{"formula": "Sr2Ag3In", "sg": "Cm", "case": "at 1 GPa", "xc": "r²SCAN+SOC", "volume [Å³/atom]": 26.0}
{"formula": "Be3Zn2SeTe4", "sg": "R3m", "case": "-2.25% uniaxial strain along [11-20]", "xc": "DFT (r2SCAN)", "volume [Å³/atom]": 23.5}